First-principles data

Within PBEsol ΔSCF on r2SCAN+rVV10 geometries, a surface Ru atom (bonded to O and 9 Ru, and to Ge of the adsorbate; 1.1 Å below the adsorbate-free surface's top heavy atom) beside reacted GeH4 (split into GeH3 (on Ru) and H (on Ru)) on Ru(0001), with a quarter layer of O in hcp hollows (2×2) (coverage 0.99 per nm²) (remark: its lab check passed, but had no case like this; other products may be lower) is found to have a binding energy of the Ru 3d5/2 photoemission line (zero at the Fermi level, calibrated using one measured line) of 280.01 eV and a ΔBE(Ru 3d5/2) vs. the substrate peak of 0.02 eV. A surface Ru atom (bonded to 6 Al and 4 Ru, and to F of the adsorbate; level with the adsorbate-free surface's top heavy atom; one of 2 alike) beside reacted F2 (split into 2 × F (on Al and Ru)) on bare RuAl(110) (coverage 1.00 per nm²) was studied in PBEsol ΔSCF on r2SCAN+rVV10 geometries (remark: its lab check passed, but had no case like this; its calibration, in a metal, may not carry over; other products may be lower), where its binding energy of the Ru 3d5/2 photoemission line (zero at the Fermi level, calibrated using one measured line) equals 278.57 eV.